First-principles data

| Formula | Space group | System | Method | Result |
|---|---|---|---|---|
| Sr4GaBi | C2/c, No. 15 | (010) surface, 14.7 Å thin film | PBEsol | E_surf 0.37 J/m² |
| Tl2Pb2Se3 | P-1, No. 2 | In substitutional on Pb, sublattice concentration 1/8 | PBEsol | substitution energy 0.50 eV |